First-principles data

According to optB86b-vdW, BrNaPbSe in #129 has a total magnetic moment per atom of 0.0 μB/atom.

According to HSE06 hybrid DFT, BaC$_4$O$_4$ in #140 has a total magnetic moment per atom of 0.0 μB/atom.

At the r²SCAN+rVV10 level, RbNa3HF3 in Pm-3m shows a total magnetic moment per atom of 0.0 μB/atom.

At the r2SCAN meta-GGA level, huntite (C$_4$CaMg$_3$O$_{12}$) shows a total magnetic moment per atom of 0.0 μB/atom.

At the r2SCAN meta-GGA level, cesium sodium tungsten oxide (Cs$_2$Na$_4$WO$_6$) in #164 shows a total magnetic moment per atom of 0.0 μB/atom.

According to r2SCAN meta-GGA, mercury tin fluoride (Hg$_2$Sn$_3$F$_{14}$) in #87 has a total magnetic moment per atom of 0.0 μB/atom.

At the r2SCAN meta-GGA level, BHTi in #166 shows a total magnetic moment per atom of 0.0 μB/atom.

According to r2SCAN meta-GGA, NaSbSe$_2$ in #6 has a total magnetic moment per atom of 0.0 μB/atom.

At the r2SCAN meta-GGA level, AlKO$_8$S$_2$ in #147 shows a total magnetic moment per atom of 0.0 μB/atom.

According to r2SCAN meta-GGA, ReGaAl$_2$ intermetallic in #136 has a total magnetic moment per atom of 0.0 μB/atom.

At the r²SCAN+rVV10 level, CdGeSe$_4$Sr in #40 shows a total magnetic moment per atom of 0.0 μB/atom.

At the rev-vdW-DF2 level, CClN in #59 shows a total magnetic moment per atom of 0.0 μB/atom.